Calculated properties

OsSi (Pm-3m), freestanding [100]-oriented nanowire, 0.57 nm in diameter,, longitudinal transport at 300 K, one 6-atom Os3Si3 unit per period
functional: PBEsol on rescaled r2SCAN geometries
remark: not checked against measurements; functionals differ widely on its moments; its moments gain little, and may vanish with more k-points; very sensitive to the Fermi level
ballistic conductance Gb with EF shifted by -0.2 eV: 2.34 G₀
ballistic conductance Gb with EF shifted by -0.1 eV: 2.64 G₀
ballistic conductance Gb with EF shifted by +0.1 eV: 4.95 G₀
ballistic conductance Gb with EF shifted by +0.2 eV: 5.01 G₀

TiSi (Pnma), freestanding [100]-oriented nanowire, 1.02 nm in diameter,, longitudinal transport at 300 K, one 36-atom Ti18Si18 unit per period
functional: RPBE on rescaled r2SCAN geometries
remark: not checked against measurements; functionals differ widely on its moments
ballistic conductance Gb with EF shifted by -0.2 eV: 2.98 G₀
ballistic conductance Gb with EF shifted by -0.1 eV: 2.17 G₀
ballistic conductance Gb with EF shifted by +0.1 eV: 1.72 G₀
ballistic conductance Gb with EF shifted by +0.2 eV: 2.02 G₀

TaP (I41md), freestanding [100]-oriented nanowire, 1.7 nm in diameter,, longitudinal transport at 300 K, one 48-atom Ta24P24 unit per period
functional: DFT-r2SCAN
remark: not checked against measurements; magnetic here, unlike the bulk, perhaps spuriously
ballistic conductance Gb: 5.97 G₀
Sharvin conductance per unit area: 0.203 ×10¹⁵ S/m²
per-area ballistic conductance ratio (G/A)/(G/A)_bulk: 3.98
conductivity relative to bulk at the same constant relaxation time: 1.57
relative contribution of the majority spin channel to the total ballistic conductance: 54 %

TiAl (P4/mmm), free-standing 0.56 nm diameter [100] nanowire, indices of the four-atom cell, 6 atoms per repeat, as Al3Ti3, 300 K, current along the wire
functional: RPBE on rescaled r2SCAN geometries
remark: not checked against measurements; functionals differ widely on its moments
ballistic conductance Gb: 1.48 G₀
Sharvin conductance per unit area: 0.464 ×10¹⁵ S/m²
per-area ballistic conductance ratio (G/A)/(G/A)_bulk: 0.546
conductivity relative to bulk at the same constant relaxation time: 0.344
relative contribution of the majority spin channel to the total ballistic conductance: 33 %

Ta2Si (I4/mcm), freestanding [001]-oriented nanowire, 0.64 nm in diameter,, longitudinal transport at 300 K, one 10-atom Ta6Si4 unit per period
functional: DFT-r2SCAN
remark: not checked against measurements; magnetic here, unlike the bulk, perhaps spuriously; functionals differ widely on its moments
ballistic conductance Gb with EF shifted by -0.2 eV: 1.67 G₀
ballistic conductance Gb with EF shifted by -0.1 eV: 0.0767 G₀
ballistic conductance Gb with EF shifted by +0.1 eV: 0.0400 G₀
ballistic conductance Gb with EF shifted by +0.2 eV: 0.895 G₀

AuAl2 (Fm-3m), free-standing 1.16 nm diameter [110] nanowire, 25 atoms per repeat, as Al16Au9, 300 K, current along the wire
functional: PBEsol + non-self-consistent spin-orbit coupling on rescaled r2SCAN geometries
remark: not checked against measurements
ballistic conductance Gb: 5.43 G₀
Sharvin conductance per unit area: 0.397 ×10¹⁵ S/m²
per-area ballistic conductance ratio (G/A)/(G/A)_bulk: 0.596
conductivity relative to bulk at the same constant relaxation time: 0.282

CoSi (P213), freestanding [100]-oriented nanowire, 0.78 nm in diameter,, longitudinal transport at 300 K, one 20-atom Co10Si10 unit per period
functional: PBEsol on rescaled r2SCAN geometries
remark: not checked against measurements; functionals differ widely on its moments; very sensitive to the Fermi level
ballistic conductance Gb: 1.41 G₀
Sharvin conductance per unit area: 0.227 ×10¹⁵ S/m²
per-area ballistic conductance ratio (G/A)/(G/A)_bulk: 3.00
conductivity relative to bulk at the same constant relaxation time: 1.98
fraction of the ballistic conductance carried by the more conductive spin channel: 50 %

Al3Ir (P63/mmc), freestanding [10-10]-oriented nanowire, 0.79 nm in diameter,, longitudinal transport at 300 K, one 24-atom Al18Ir6 unit per period
functional: PBEsol on rescaled r2SCAN geometries
remark: not checked against measurements
ballistic conductance Gb with EF shifted by -0.2 eV: 3.71 G₀
ballistic conductance Gb with EF shifted by -0.1 eV: 4.08 G₀
ballistic conductance Gb with EF shifted by +0.1 eV: 2.52 G₀
ballistic conductance Gb with EF shifted by +0.2 eV: 2.04 G₀

Nb (Im-3m), freestanding [100]-oriented nanowire, 2.05 nm in diameter,, temperature 300 K, axial current flow, 60 atoms in the 1D unit cell
functional: PBEsol on rescaled r2SCAN geometries
remark: not checked against measurements; the k-mesh may miscount a channel
ballistic conductance Gb: 49.2 G₀
Sharvin conductance per unit area: 1.18 ×10¹⁵ S/m²
per-area ballistic conductance ratio (G/A)/(G/A)_bulk: 0.596
conductivity relative to bulk at the same constant relaxation time: 0.441

Al3Hf (I4/mmm), free-standing 1.49 nm diameter [100] nanowire, D022 structure, 40 atoms per repeat, as Al30Hf10, 300 K, current along the wire
functional: PBEsol + non-self-consistent spin-orbit coupling on rescaled r2SCAN geometries
remark: not checked against measurements; partly reconstructed from the ideal cut; functionals differ widely on its moments; run without spin, though it may be magnetic
ballistic conductance Gb: 5.47 G₀
Sharvin conductance per unit area: 0.245 ×10¹⁵ S/m²
per-area ballistic conductance ratio (G/A)/(G/A)_bulk: 0.477
conductivity relative to bulk at the same constant relaxation time: 0.134

Os2Al3 (I4/mmm), freestanding [100]-oriented nanowire, 0.63 nm in diameter,, longitudinal transport at 300 K, one 7-atom Al4Os3 unit per period
functional: DFT-r2SCAN
remark: not checked against measurements; magnetic here, unlike the bulk, perhaps spuriously; functionals differ widely on its moments; another spin state competes
ballistic conductance Gb with EF shifted by -0.2 eV: 4.70 G₀
ballistic conductance Gb with EF shifted by -0.1 eV: 2.67 G₀
ballistic conductance Gb with EF shifted by +0.1 eV: 2.16 G₀
ballistic conductance Gb with EF shifted by +0.2 eV: 2.63 G₀

Cu3Al (Pmmn), free-standing 0.63 nm diameter [100] nanowire, with the a axis shorter than b, 11 atoms per repeat, as Al3Cu8, 300 K, current along the wire
functional: PBEsol on rescaled r2SCAN geometries
remark: not checked against measurements
ballistic conductance Gb: 4.68 G₀
Sharvin conductance per unit area: 1.15 ×10¹⁵ S/m²
per-area ballistic conductance ratio (G/A)/(G/A)_bulk: 1.09
conductivity relative to bulk at the same constant relaxation time: 1.02

Ru2Al3 (I4/mmm), free-standing 0.44 nm diameter [110] nanowire, 5 atoms per repeat, as Al3Ru2, 300 K, current along the wire
functional: PBEsol + non-self-consistent spin-orbit coupling on rescaled r2SCAN geometries
remark: not checked against measurements; functionals differ widely on its moments; its moments gain little, and may vanish with more k-points
ballistic conductance Gb with EF shifted by -0.2 eV: 2.31 G₀
ballistic conductance Gb with EF shifted by -0.1 eV: 1.38 G₀
ballistic conductance Gb with EF shifted by +0.1 eV: 1.63 G₀
ballistic conductance Gb with EF shifted by +0.2 eV: 1.05 G₀

Al2Sc (Fd-3m), free-standing 0.46 nm diameter [110] nanowire, 5 atoms per repeat, as Al3Sc2, 300 K, current along the wire
functional: RPBE on rescaled r2SCAN geometries
remark: not checked against measurements
ballistic conductance Gb: 0.933 G₀
Sharvin conductance per unit area: 0.420 ×10¹⁵ S/m²
per-area ballistic conductance ratio (G/A)/(G/A)_bulk: 0.787
conductivity relative to bulk at the same constant relaxation time: 0.452
relative contribution of the majority spin channel to the total ballistic conductance: 16 %

Ni (Fm-3m), free-standing 0.73 nm diameter [100] nanowire, 14 atoms per repeat, 300 K, current along the wire
functional: DFT-PBEsol
remark: not checked against measurements; a lower magnetic state may have been missed
ballistic conductance Gb: 6.67 G₀
Sharvin conductance per unit area: 1.23 ×10¹⁵ S/m²
per-area ballistic conductance ratio (G/A)/(G/A)_bulk: 0.635
conductivity relative to bulk at the same constant relaxation time: 0.625
relative contribution of the majority spin channel to the total ballistic conductance: 38 %

Al3Sc (Pm-3m), freestanding [111]-oriented nanowire, 2.15 nm in diameter,, longitudinal transport at 300 K, one 151-atom Al113Sc38 unit per period
functional: DFT-r2SCAN
remark: not checked against measurements; the k-mesh may miscount a channel
ballistic conductance Gb with EF shifted by -0.2 eV: 9.52 G₀
ballistic conductance Gb with EF shifted by -0.1 eV: 8.07 G₀
ballistic conductance Gb with EF shifted by +0.1 eV: 8.12 G₀
ballistic conductance Gb with EF shifted by +0.2 eV: 7.97 G₀

PtAl2 (Fm-3m), freestanding [100]-oriented nanowire, 0.94 nm in diameter,, longitudinal transport at 300 K, one 24-atom Al16Pt8 unit per period
functional: PBEsol + non-self-consistent spin-orbit coupling on rescaled r2SCAN geometries
remark: not checked against measurements
ballistic conductance Gb with EF shifted by -0.2 eV: 3.01 G₀
ballistic conductance Gb with EF shifted by -0.1 eV: 3.19 G₀
ballistic conductance Gb with EF shifted by +0.1 eV: 4.94 G₀
ballistic conductance Gb with EF shifted by +0.2 eV: 3.19 G₀

TiSi2 (Cmcm), freestanding [001]-oriented nanowire, 0.45 nm in diameter,, longitudinal transport at 300 K, one 4-atom TiSi3 unit per period
functional: RPBE on rescaled r2SCAN geometries
remark: not checked against measurements; partly reconstructed from the ideal cut
ballistic conductance Gb: 1.94 G₀
Sharvin conductance per unit area: 0.926 ×10¹⁵ S/m²
per-area ballistic conductance ratio (G/A)/(G/A)_bulk: 2.53
conductivity relative to bulk at the same constant relaxation time: 2.38
relative contribution of the majority spin channel to the total ballistic conductance: 100 %

Pt2Si (I4/mmm), freestanding [001]-oriented nanowire, 0.45 nm in diameter,, longitudinal transport at 300 K, one 6-atom Pt4Si2 unit per period
functional: RPBE on rescaled r2SCAN geometries
remark: not checked against measurements; partly reconstructed from the ideal cut; gapped, so only thermal carriers conduct and the value is very unsure
ballistic conductance Gb: 0.662 G₀
Sharvin conductance per unit area: 0.322 ×10¹⁵ S/m²
per-area ballistic conductance ratio (G/A)/(G/A)_bulk: 0.332
conductivity relative to bulk at the same constant relaxation time: 0.112

W2N (I41/amd), freestanding [100]-oriented nanowire, 0.46 nm in diameter,, longitudinal transport at 300 K, one 6-atom W4N2 unit per period
functional: PBEsol + non-self-consistent spin-orbit coupling on rescaled r2SCAN geometries
remark: not checked against measurements; run without spin, though it may be magnetic
ballistic conductance Gb with EF shifted by -0.2 eV: 2.76 G₀
ballistic conductance Gb with EF shifted by -0.1 eV: 2.10 G₀
ballistic conductance Gb with EF shifted by +0.1 eV: 2.09 G₀
ballistic conductance Gb with EF shifted by +0.2 eV: 2.42 G₀

Re (P63/mmc), freestanding [10-10]-oriented nanowire, 0.77 nm in diameter,, temperature 300 K, axial current flow, 15 atoms in the 1D unit cell
functional: DFT-r2SCAN
remark: not checked against measurements
ballistic conductance Gb: 3.36 G₀
Sharvin conductance per unit area: 0.565 ×10¹⁵ S/m²
per-area ballistic conductance ratio (G/A)/(G/A)_bulk: 0.507
conductivity relative to bulk at the same constant relaxation time: 0.242

PdSi (Pnma), freestanding [100]-oriented nanowire, 0.97 nm in diameter,, longitudinal transport at 300 K, one 28-atom Pd14Si14 unit per period
functional: RPBE on rescaled r2SCAN geometries
remark: not checked against measurements; partly reconstructed from the ideal cut
ballistic conductance Gb: 3.21 G₀
Sharvin conductance per unit area: 0.328 ×10¹⁵ S/m²
per-area ballistic conductance ratio (G/A)/(G/A)_bulk: 0.565
conductivity relative to bulk at the same constant relaxation time: 0.394

Ag (Fm-3m), free-standing 2.29 nm diameter [110] nanowire, 69 atoms per repeat, 300 K, current along the wire
functional: DFT-r2SCAN
remark: not checked against measurements
ballistic conductance Gb with EF shifted by -0.2 eV: 45.5 G₀
ballistic conductance Gb with EF shifted by -0.1 eV: 45.8 G₀
ballistic conductance Gb with EF shifted by +0.1 eV: 46.7 G₀
ballistic conductance Gb with EF shifted by +0.2 eV: 47.6 G₀

Pt2Al3 (P-3m1), freestanding [0001]-oriented nanowire, 0.81 nm in diameter,, longitudinal transport at 300 K, one 17-atom Al10Pt7 unit per period
functional: RPBE on rescaled r2SCAN geometries
remark: not checked against measurements
ballistic conductance Gb with EF shifted by -0.2 eV: 3.66 G₀
ballistic conductance Gb with EF shifted by -0.1 eV: 2.86 G₀
ballistic conductance Gb with EF shifted by +0.1 eV: 6.25 G₀
ballistic conductance Gb with EF shifted by +0.2 eV: 5.99 G₀